| crystal | space group | system | functional | surface energy of the most stable (100) termination in the Si-rich limit [J m⁻²] | (100) work function (most stable termination, Si-rich limit) [eV] |
|---|---|---|---|---|---|
| TiIrSi | Pnma | face: (1 0 0), rich: Si | r2SCAN | 1.50 | 4.95 |